Computed values

When Fe9NbO16 (space group P3m1) is calculated with r²SCANh, the calculated E_gap is 2.05 eV. When Mn2CrHf2N5 (space group R3m) is calculated with HSE06+D3, the maximum on-site magnetic moment is 3.77 μB, the spontaneous magnetization is 0.00 T and the energy gain of the FM state over the most stable alternative spin configuration is -239 meV per magnetic atom. When Mn2Ni2Cu (space group I4mm) is calculated with r2SCAN, the maximum on-site magnetic moment is 3.74 μB, the spontaneous magnetization is 1.74 T, the absolute value of the spin polarization at EF is 21 % and the energy gain of the FM state over the most stable alternative spin configuration is 16.9 meV per magnetic atom. We ran r2SCAN on tetragonal lanthanum silver nickel oxide La2AgNiO5 (space group P4/mbm) (remark: the magnetic order is undecided) and found that its maximum on-site magnetic moment is 0.65 μB, its spontaneous magnetization is 0.09 T and its energy gain of the FM state over the most stable alternative spin configuration is 1 meV per magnetic atom. We ran r²SCAN+U+rVV10 on trigonal iron titanium iodide FeTiI4 (space group P-3m1) and found that its formation enthalpy is -0.72 eV/atom. We ran r2SCAN on tetragonal potassium gold sulfide KAuS2 (space group P4/mbm) and found that its formation enthalpy is -0.70 eV/atom. When anti-Ruddlesden–Popper Ca4As2O (space group I4/mmm) is calculated with r²SCAN+rVV10, the formation enthalpy is -1.98 eV/atom. We ran PBE on orthorhombic iron zirconium oxide FeZr2O5 (space group Cmcm) and found that its calculated Eg^dir is 0.29 eV. When monoclinic MgTeO4 (space group P2_1/c) is calculated with r2SCAN, the formation enthalpy is -1.77 eV/atom. When monoclinic Ca2(BH4)3H (space group Pm) is calculated with PBE, the formation enthalpy is -0.34 eV/atom. We ran r²SCAN+rVV10 on orthorhombic barium copper oxide BaCu3O4 (space group Cmmm) and found that its theoretical density is 5.55 g/cm³, its E_hull (compound itself excluded from the hull) is 20 meV/atom and its cohesive energy (E_coh) is 4.58 eV/atom. We ran PBEsol on TiFeH4 (space group P4/mmm) and found that its net magnetization is 0.00 Bohr magnetons per atom. When triclinic (C2H6SBr)2(TeBr6) (space group P-1) is calculated with rev-vdW-DF2, the calculated E_gap is 1.70 eV. We ran r²SCAN+U on tetragonal silver manganese fluoride AgMnF3 (space group I4/mcm) and found that its calculated E_gap is 1.29 eV. We ran r2SCAN on tetragonal Re-Rh-Ir-Al compound Re2Rh2IrAl4 (space group I4/mmm) (non-spin-polarized) and found that its bulk modulus K is 245 GPa. When monoclinic NaCaSbO4 (space group P2/m) is calculated with r2SCAN, the formation enthalpy is -2.23 eV/atom.